Computed values

[optB88-vdW] CaAu7 (space group Fm-3m), neutral Ca-on-Au antisite (next to 12 Au), 32-atom cell: near-Fermi-level density of states (DOS, window half-width ≈ 0.4 eV) = 0.325 states/eV per atom
[r2SCAN+D3(BJ)-ATM] Al₃Ga₄ZnCa₂ (space group P-4m2), neutral gallium self-interstitial (Gaᵢ), 30-atom cell, from the pure elements (remark: doubtful: it includes the strain energy of another functional's geometry): formation enthalpy = 2.3 eV
[r2SCAN] Mo₄WSi₃(1 0 1) surface (space group I4/mcm), 10.9 Å film: WF = 4.5 eV
[HSE06] bct Sn (space group I4/mmm), (001) surface, 16.9 Å film: WF = 4.1 eV [measured: Sn (β, tetragonal, I41/amd): work function 4.38 eV (photoelectric)]
[r2SCAN+rVV10] Mg₁₄SiSb (space group P-6m2): near-Fermi-level density of states (DOS, window half-width ≈ 0.4 eV) = 0.340 states/eV per atom
[PBEsol] double perovskite RuLa₂LiO₆, neutral vacancy on the lanthanum sublattice (V_La), 40-atom cell, from the pure elements (remark: not the ground state): formation enthalpy = 9.9 eV
[LDA] Zn₉Cu₃Mg (space group P-1), neutral magnesium-on-copper antisite defect (Mg_Cu) (next to 2 Cu and 8 Zn), 26-atom cell: near-Fermi-level density of states (DOS, window half-width ≈ 0.4 eV) = 0.297 states/eV per atom
[r2SCAN+D3(BJ)+SOC] Hf8CN7 (space group P2/m): near-Fermi-level density of states (DOS, window half-width ≈ 0.4 eV) = 0.213 states/eV per atom